DFT results

| Crystal | Case | Method | Remark | Result |
|---|---|---|---|---|
| amorphous HfO2 surface with an OH density of 6.7 nm⁻² | reaction C3H9OSi* + H* → C3H10OSi at a full inhibitor layer of (dimethylamino)trimethylsilane (bound by SiMe3(NMe2) + H* → SiC3H9* + C2H7N; 2.5 per nm²), 1.19 nm² surface unit cell | r2SCAN+rVV10 | one patch of a glass that a learned potential made | net Bader charge of the reacting Hf atom at the TS 2.73 e; net Bader charge of the reacting H atom at the TS 0.64 e |
| Cu (111), bare | reaction HfCp(NMe2)3 → Hf(C5H5)(NMe2)2* + NMe2* (HfCp(NMe2)3 = (cyclopentadienyl)tris(dimethylamido)hafnium) at a full inhibitor layer of methanethiol (bound by MeSH → CH3S* + ½ H2; 6.1 per nm²), less one molecule per cell,, 1.48 nm² surface unit cell | r2SCAN+rVV10 | an unconfirmed saddle; the inhibitors move aside, over an unknown barrier | net Bader charge of the reacting Hf atom at the TS 2.28 e; net Bader charge of the reacting N atom at the TS -1.14 e |
| Ru (0001), bare | reaction HfCl4 → HfCl3* + Cl* at a full inhibitor layer of pyridine (bound by pyridine → pyridine*; 2.5 per nm²), 1.57 nm² surface unit cell | r2SCAN+rVV10 | the inhibitors move aside, over an unknown barrier | net Bader charge of the reacting Hf atom at the TS 2.29 e; net Bader charge of the reacting Cl atom at the TS -0.61 e |
| alpha-cristobalite SiO2 (101) surface, single silanol coverage 4.9 /nm² | reaction O-Hf(NEtMe)3* + MeOH → O-Hf(NEtMe)2(OMe)* + HNEtMe (co-reactant's ligand exchange; following O-H* + Hf(NEtMe)4 → O-Hf(NEtMe)3* + HNEtMe; the grafted Hf is bonded to one O and one OH of the surface), surface cell area 1.63 nm² | r2SCAN+rVV10 | - | net Bader charge of the reacting Hf atom at the saddle point 2.57 e; net Bader charge of the reacting N atom at the saddle point -1.25 e |
| bare W(110) | reaction HfCl4 → HfCl3* + Cl* at a full inhibitor layer of CF3COOH (bound by CF3COOH → C2OF3* + O* + ½ H2; 3.4 per nm²), less one molecule per cell,, 1.48 nm² cell | r2SCAN+rVV10 | an unconfirmed saddle | net Bader charge of the reacting Hf atom at the TS 2.43 e; net Bader charge of the reacting Cl atom at the TS -0.59 e |